First-principles data

Within DFT-r2SCAN, trigonal Pb3HfZrTiO9 (P3m1) (biaxially strained by +2% in the (0001) plane) (remark: doubtful) is found to have a CBM effective mass of 0.76 m₀.